Within r²SCAN, Ba3Cu2Ge4 in C2/m is found to have a 400–700 nm absorption cross section per volume of a sphere in water in the small-particle limit of 16 μm²/μm³ and a 700–1350 nm absorption cross section per volume of a sphere in water in the small-particle limit of 6.8 μm²/μm³. CaRhGe$_{2}$ in Cmcm, #63 was studied in r²SCAN, where its 400–700 nm absorption cross section per volume of a sphere in water in the small-particle limit equals 21 μm²/μm³ and its 700–1350 nm absorption cross section per volume of a sphere in water in the small-particle limit equals 7.5 μm²/μm³.